Calculated properties

According to rev-vdW-DF2, an ordered monolayer of the sulfonic acid C10H5F17O3S (R-SO3H → RSO3* + H*, R = 1H,1H,2H,2H-perfluorodecyl, H* on a surface anion) on adsorbate-free GaN(10-10) (molecular coverage 3.04 nm⁻², 1 per periodic cell) (remark: not checked against measurements) has a reaction energy per molecule (from the uncoated surface and the gas, negative if favourable) of -4.48 eV and a reaction energy per area (from the uncoated surface and the gas, negative if favourable) of -13.6 eV/nm².
According to BEEF-vdW on rev-vdW-DF2 geometries, an ordered monolayer of the carboxylic acid C13H23F3O2 (R-COOH → RCOO* + ½ H2, R = 12,12,12-trifluorododecyl) on bare (111)-oriented platinum surface (molecular coverage 5 nm⁻², 1 per periodic cell) (remark: not checked against measurements) has a reaction energy per molecule (from the uncoated surface and the gas, negative if favourable) of -0.57 eV and a work function of the uncoated surface of 5.92 eV.
At the optB88-vdW on rev-vdW-DF2 geometries level, an ordered monolayer of the thiol C12H26S (R-SH → RS* + H*, R = dodecyl, H* on a surface anion) on adsorbate-free MgO(100) (molecular coverage 3.25 nm⁻², 2 per periodic cell) (remark: not checked against measurements; protons moved, so the layer isn't quite the equation's product) shows a reaction energy per molecule (from the uncoated surface and the gas, negative if favourable) of -1.91 eV.
At the optB88-vdW on rev-vdW-DF2 geometries level, an ordered monolayer of the aminosilane C8H21NSi (O-H* + R-SiMe2(NMe2) → O-SiMe2R* + HNMe2, R = butyl) on 4H-SiC(0001) slab whose top Si atoms each carry one OH (molecular coverage 3.05 nm⁻², 1 per periodic cell) (remark: not checked against measurements; on the hexagonally stacked one of this polytype's two terraces; the reference surface relaxed to a lower form) shows a reaction energy per molecule (from the uncoated surface and the gas, negative if favourable) of -0.64 eV.
According to rev-vdW-DF2, an ordered monolayer of the phosphonic acid C4H11O3P (R-PO(OH)2 → RPO3H* + H*, R = butyl, H* on a surface anion) on bare rutile GeO2(110) (molecular coverage 2.8 nm⁻², 1 per periodic cell) (remark: not checked against measurements; sensitive to the slab's thickness) has a reaction energy per molecule (from the uncoated surface and the gas, negative if favourable) of -3.22 eV and a reaction energy per area (from the uncoated surface and the gas, negative if favourable) of -9.0 eV/nm².
At the BEEF-vdW on rev-vdW-DF2 geometries level, an ordered monolayer of the carboxylic acid C7HF5O2 (R-COOH → RCOO* + ½ H2, R = pentafluorophenyl) on bare (100)-oriented copper surface (molecular coverage 3.94 nm⁻², 2 per periodic cell) (remark: not checked against measurements) shows a reaction energy per molecule (from the uncoated surface and the gas, negative if favourable) of -1.16 eV and a work function of the uncoated surface of 4.74 eV.
According to rev-vdW-DF2, an ordered monolayer of the phosphonic acid C18H39O3P (R-PO(OH)2 → RPO3H* + ½ H2, R = octadecyl) on bare (111)-oriented palladium surface (molecular coverage 4.36 nm⁻², 2 per periodic cell) (remark: not checked against measurements; r2SCAN+rVV10's magnetism here may be an artefact; without spin, though the layer may be magnetic) has a reaction energy per molecule (from the uncoated surface and the gas, negative if favourable) of -2.40 eV and a reaction energy per area (from the uncoated surface and the gas, negative if favourable) of -10.4 eV/nm².
At the optB88-vdW on rev-vdW-DF2 geometries level, an ordered monolayer of the alcohol C18H38O (R-OH → RO* + H*, R = octadecyl, H* on a surface anion) on adsorbate-free AlN(10-10) (molecular coverage 3.24 nm⁻², 1 per periodic cell) (remark: not checked against measurements) shows a reaction energy per molecule (from the uncoated surface and the gas, negative if favourable) of -5.24 eV.
At the rev-vdW-DF2 level, an ordered monolayer of the phosphonic acid C12H11O3P (R-PO(OH)2 → RPO3H* + H*, R = biphenyl-4-yl, H* on a surface anion) on clean wurtzite ZnO(10-10) slab (molecular coverage 3.98 nm⁻², 2 per periodic cell) (remark: not checked against measurements; protons moved, so the layer isn't quite the equation's product) shows a reaction energy per molecule (from the uncoated surface and the gas, negative if favourable) of -3.55 eV and a reaction energy per area (from the uncoated surface and the gas, negative if favourable) of -14.1 eV/nm².
At the rev-vdW-DF2 level, an ordered monolayer of the phosphonic acid C6H6F9O3P (R-PO(OH)2 → RPO3H* + ½ H2, R = 1H,1H,2H,2H-perfluorohexyl) on bare (111)-oriented iridium surface (molecular coverage 2.62 nm⁻², 1 per periodic cell) (remark: not checked against measurements; a thicker slab probably binds a little more strongly) shows a reaction energy per molecule (from the uncoated surface and the gas, negative if favourable) of -1.53 eV and a reaction energy per area (from the uncoated surface and the gas, negative if favourable) of -4.0 eV/nm².
At the BEEF-vdW on rev-vdW-DF2 geometries level, an ordered monolayer of the thiol C4H10S (R-SH → RS* + ½ H2, R = butyl) on adsorbate-free NiAl(110) (molecular coverage 4.33 nm⁻², 1 per periodic cell) (remark: not checked against measurements) shows a reaction energy per molecule (from the uncoated surface and the gas, negative if favourable) of -1.01 eV and a work function of the uncoated surface of 4.93 eV.
According to r2SCAN+rVV10 on rev-vdW-DF2 geometries, an ordered monolayer of the alkene C8H8 (Si-H* + R-CH=CH2 → Si-CH2CH2R*, R = phenyl) on Si(110), with one H on each top Si atom (3.19 molecules per nm², 2 per cell) (remark: not checked against measurements) has a reaction energy per molecule (from the uncoated surface and the gas, negative if favourable) of -1.64 eV.
According to optB88-vdW on rev-vdW-DF2 geometries, an ordered monolayer of the carboxylic acid C13H26O2 (R-COOH → RCOO* + H*, R = dodecyl, H* on a surface anion) on adsorbate-free RuO2(110) (molecular coverage 3.4 nm⁻², 2 per periodic cell) (remark: not checked against measurements; r2SCAN+rVV10's magnetism here may be an artefact; without spin, though the layer may be magnetic) has a reaction energy per molecule (from the uncoated surface and the gas, negative if favourable) of -3.77 eV.
According to r2SCAN+rVV10 on rev-vdW-DF2 geometries, an ordered monolayer of C6H6O (R-OH → RO* + ½ H2, R = phenyl) on bare (110)-oriented tantalum surface (molecular coverage 5.21 nm⁻², 2 per periodic cell) (remark: not checked against measurements) has a reaction energy per molecule (from the uncoated surface and the gas, negative if favourable) of -2.52 eV and a work function of the uncoated surface of 5.02 eV.
According to rev-vdW-DF2, an ordered monolayer of the carboxylic acid C7H6O2 (R-COOH → RCOO* + ½ H2, R = phenyl) on bare (110)-oriented tungsten surface (molecular coverage 4.04 nm⁻², 2 per periodic cell) (remark: not checked against measurements; a carboxylate has bent over, and binds through its carbon too; a ring has leant over, and binds through its carbons) has a reaction energy per molecule (from the uncoated surface and the gas, negative if favourable) of -2.56 eV and a reaction energy per area (from the uncoated surface and the gas, negative if favourable) of -10.3 eV/nm².
At the BEEF-vdW on rev-vdW-DF2 geometries level, an ordered monolayer of the carboxylic acid C12H24O3 (R-COOH → RCOO* + H*, R = 11-hydroxyundecyl, H* on a surface anion) on bare rutile TiO2(110) (2.61 molecules per nm², 1 per cell) (remark: not checked against measurements; sensitive to the slab's thickness) shows a reaction energy per molecule (from the uncoated surface and the gas, negative if favourable) of -1.98 eV.
At the r2SCAN+rVV10 on rev-vdW-DF2 geometries level, an ordered monolayer of C6H6O (R-OH → RO* + H*, R = phenyl, H* on a surface anion) on bare rutile SnO2(110) (molecular coverage 3.11 nm⁻², 2 per periodic cell) (remark: not checked against measurements; sensitive to the slab's thickness) shows a reaction energy per molecule (from the uncoated surface and the gas, negative if favourable) of -2.26 eV.
According to optB88-vdW on rev-vdW-DF2 geometries, an ordered monolayer of the thiol C10H5F17S (R-SH → RS* + ½ H2, R = 1H,1H,2H,2H-perfluorodecyl) on bare θ-TaN(0001), ending in Ta (3.36 molecules per nm², 1 per cell) (remark: not checked against measurements; the uncoated surface has a lower, rebuilt form) has a reaction energy per molecule (from the uncoated surface and the gas, negative if favourable) of -3.99 eV.
According to optB88-vdW on rev-vdW-DF2 geometries, an ordered monolayer of the carboxylic acid C8H8O2 (R-COOH → RCOO* + H*, R = benzyl, H* on a surface anion) on adsorbate-free Cu2O(111) (molecular coverage 4.84 nm⁻², 3 per periodic cell) (remark: not checked against measurements; a non-stoichiometric surface may be more stable; not every molecule is bonded to the surface; protons moved, so the layer isn't quite the equation's product; includes a rearrangement of the surface) has a reaction energy per molecule (from the uncoated surface and the gas, negative if favourable) of -1.92 eV.
At the BEEF-vdW on rev-vdW-DF2 geometries level, an ordered monolayer of the silanetriol C10H7F17O3Si (O-H* + R-Si(OH)3 → O-Si(OH)2R* + H2O, R = 1H,1H,2H,2H-perfluorodecyl) on α-quartz SiO2(10-10) with 7.6 vicinal silanols per nm² (molecular coverage 3.82 nm⁻², 1 per periodic cell) (remark: not checked against measurements; the silanes aren't cross-linked) shows a reaction energy per molecule (from the uncoated surface and the gas, negative if favourable) of -1.06 eV.
According to BEEF-vdW on rev-vdW-DF2 geometries, an ordered monolayer of the alkyne C8H6 (R-C≡CH → RCC* + ½ H2, R = phenyl) on bare (111)-oriented aluminum surface (molecular coverage 4.15 nm⁻², 2 per periodic cell) (remark: not checked against measurements; a thicker slab binds a little more weakly) has a reaction energy per molecule (from the uncoated surface and the gas, negative if favourable) of -0.70 eV.
At the rev-vdW-DF2 level, an ordered monolayer of the sulfonic acid C12H26O3S (R-SO3H → RSO3* + ½ H2, R = dodecyl) on bare (111)-oriented nickel surface (molecular coverage 4.81 nm⁻², 1 per periodic cell) (remark: not checked against measurements) shows a reaction energy per molecule (from the uncoated surface and the gas, negative if favourable) of -2.00 eV, a reaction energy per area (from the uncoated surface and the gas, negative if favourable) of -9.6 eV/nm² and a work function of the uncoated surface of 5.36 eV.